[ωB97X-D3(BJ)] gaseous guan⁺, singlet, rearranged, cation of: the neutral radical of the N,N'-diisopropyl-2-dimethylamidoguanidinato ligand: lowest N Hirshfeld atomic charge = -0.17 e, Hirshfeld charge of the most positive nitrogen atom = 0.02 e
[ωB97X-D3(BJ)] gaseous N2O⁺, doublet, cation of: nitrous oxide: lowest N Hirshfeld atomic charge = 0.32 e, Hirshfeld charge of the most positive nitrogen atom = 0.38 e, Hirshfeld charge of the oxygen atom = 0.29 e, lowest Hirshfeld spin population on a single N atom = -0.01, highest nitrogen atomic spin population (Hirshfeld) = 0.37, O Hirshfeld spin population = 0.64